Simulation summary

Compound	Symmetry	Functional	DOS at the Fermi level (SOC included) [per eV per atom]
Mn2IrGe	P4/mmm, #123	r2SCAN meta-GGA	0.38